the reaction RhCl(CO)2* → Rh(CO)2* + Cl* on Si-terminated MnP-type RhSi(011) (axes b < a < c) precovered with 7.6 CH3 per nm² (slab area 1.58 × 10⁻¹⁴ cm² per cell) was studied in rev-vdW-DF2 (remark: the barrier may be too high, as the path starts above the reactants' lowest state; the layer rearranges into a higher form than its reference, and a lower one may exist; the search may have missed a lower arrangement of the layer), where its Rh-Cl distance in the transition state (breaking bond) equals 2.96 Å, its magnitude of the transition state's imaginary frequency (rigid slab) equals 19 cm-1, its net Bader charge on the adsorbate in the transition state equals -1.21 e and its zero-point correction to the forward barrier equals -0.02 eV.